Simulation summary

| Compound | System | Functional | Remark | Result |
|---|---|---|---|---|
| gas-phase abstraction SiH(N(CH3)2)3 + NH2 → SiH(N(CH2)(CH3))(N(CH3)2)2 + NH3 | - | PW6B95-D3(BJ)//ωB97X-D3(BJ) | the same calculation in ωB97M-V missed its lab check on activation energies | activation enthalpy at 298 K relative to the separated reactants on the doublet surface -3.7 kJ/mol |
| bimolecular gas-phase abstraction step Cl + Ga(C2H5)3 → Ga(CH3CH)(C2H5)2 + HCl | - | PW6B95-D3(BJ)//ωB97X-D3(BJ) | the same calculation in ωB97M-V missed its lab check on activation energies; the saddle lies below the separated products | activation enthalpy at 298 K relative to the separated reactants on the doublet surface -64.5 kJ/mol |
| gas-phase reaction Ru(dmpd)2 + Si(NH2)4 → Ru(dmpd)(NH2) + Si(NH2)3(CH(C(CH2)(CH3))2) | second reactant: a molecular model of an amino group; surface modeled: silicon nitride; dmpd: 2,4-dimethylpentadienyl | ωB97M-V//ωB97X-D3(BJ) | not checked against measurements; the saddle lies below the separated products; another of the model's groups binds in the highest saddle, which may lie too low; a lower saddle may exist | singlet TS enthalpy relative to isolated reactants (T = 298 K) 174.3 kJ/mol |
| gas-phase proton-transfer reaction BBr2OH + H2O → BBr(OH)2 + HBr | - | ωB97M-V//ωB97X-D3(BJ) | this method missed its lab check on activation energies | singlet TS enthalpy relative to isolated reactants (T = 298 K) 26.4 kJ/mol |
| protolytic cleavage of a ligand from ZrCl4 by CH3C(O)OH yielding Zr(CH3C(O)O)Cl3 and HCl in the gas phase | - | ωB97M-V//ωB97X-D3(BJ) | this method missed its lab check on activation energies | singlet TS enthalpy relative to isolated reactants (T = 298 K) -3.5 kJ/mol |
| the gas-phase silylation MoCp2Cl2 + SiH4 → Mo(SiH3)CpCl2 + CpH | - | r2SCAN-D4//ωB97X-D3(BJ) | not checked against measurements | enthalpic barrier at 298 K from infinitely separated reactants along the triplet reaction path 161.1 kJ/mol |
| the gas-phase protolysis SiH2(N(CH3)2)(OCH3) + CH3OH → SiH(N(CH3)2)(OCH3)2 + H2 | - | PW6B95-D3(BJ)//ωB97X-D3(BJ) | the same calculation in ωB97M-V missed its lab check on activation energies | singlet TS enthalpy relative to isolated reactants (T = 298 K) 99.6 kJ/mol |
| gas-phase ligand-exchange reaction PtF6 + TiCl4 → PtClF5 + TiCl3F | - | r2SCAN-D4//ωB97X-D3(BJ) | not checked against measurements; strong spin-orbit coupling is left out | enthalpic barrier at 298 K from infinitely separated reactants along the triplet reaction path 0.3 kJ/mol |
| the gas-phase ligand exchange InF3 + SiCl(CH3)3 → InClF2 + SiF(CH3)3 | - | PW6B95-D3(BJ)//ωB97X-D3(BJ) | not checked against measurements | singlet TS enthalpy relative to isolated reactants (T = 298 K) -42.6 kJ/mol |
| gas-phase proton-transfer reaction Sn(CH3)(OH)3 + H2O → Sn(OH)4 + CH4 | - | PW6B95-D3(BJ)//ωB97X-D3(BJ) | the same calculation in ωB97M-V missed its lab check on activation energies | singlet TS enthalpy relative to isolated reactants (T = 298 K) 128.5 kJ/mol |
| the gas-phase protolysis ReCl5 + HI → ReCl4I + HCl | - | r2SCAN-D4//ωB97X-D3(BJ) (ωB97X-V for some structures) | the same calculation in ωB97M-V missed its lab check on activation energies; strong spin-orbit coupling is left out | enthalpic barrier at 298 K from infinitely separated reactants along the triplet reaction path 0.6 kJ/mol |
| gas-phase ligand-exchange reaction AlH(CH3)2 + SiH(CH3)3 → AlH2(CH3) + Si(CH3)4 | - | PW6B95-D3(BJ)//ωB97X-D3(BJ) | not checked against measurements | singlet TS enthalpy relative to isolated reactants (T = 298 K) 82.2 kJ/mol |